MN12-SX run on MgMnF6 [P312] finished: calculated bandgap energy = 5.3 eV
PBEsol run on orthorhombic VCr2GaB4 [Pmmm] finished: calculated bandgap energy = 0.0 eV
HSE06 run on rhombohedral Ag5Sn [R32] finished: calculated bandgap energy = 0.0 eV
GW (G0W0@PBE) run on B2 MgLa [Pm-3m] finished: calculated bandgap energy = 0.0 eV; vs experimental value: band gap = 0 eV (a metal, no gap)
PBEsol run on CrAl3 [I4/mmm], -1% uniaxial strain along [001] (remark: not the ground state) finished: calculated bandgap energy = 0.0 eV
PBE0@PBE run on orthorhombic Ge2N2O [Cmc21], +2% uniaxial deformation along [010], cell otherwise fixed finished: calculated bandgap energy = 4.9 eV
AM05 run on Rb2LiCrI6 [P-3m1], -1.5% biaxial strain in the (0001) plane finished: calculated bandgap energy = 0.9 eV
HSE06 run on tetragonal TaPtNi2 [P4/mmm] finished: calculated bandgap energy = 0.0 eV
HSE06 run on double perovskite Sr2AlTaO6, +2% uniaxial deformation along [110], cell otherwise fixed finished: calculated bandgap energy = 4.7 eV
HSEsol run on orthorhombic CrMnSb2O8 [Cmmm] finished: calculated bandgap energy = 1.9 eV
PBEsol+SOC run on InSnO3 [P-31m] finished: calculated bandgap energy = 0.9 eV
MVS run on tetragonal K2InBr4Cl [I4mm] finished: calculated bandgap energy = 3.9 eV
SCAN+rVV10 run on monoclinic ordered Zr0.5Ti0.5SeS [P2/m], -0.75% equibiaxial strain in (100) finished: calculated bandgap energy = 0.2 eV
rVV10 run on monoclinic ZrSnSSe3 [Cm], +1.6% equibiaxial strain in (100) finished: calculated bandgap energy = 0.0 eV
HSE06+D3 run on triclinic C6H2Al2Cl2O4 [P-1] finished: calculated bandgap energy = 3.5 eV
HSE06+D3 run on C4Cl3CoO4Si [R3], -1.5% uniaxial strain along [11-20] finished: calculated bandgap energy = 5.4 eV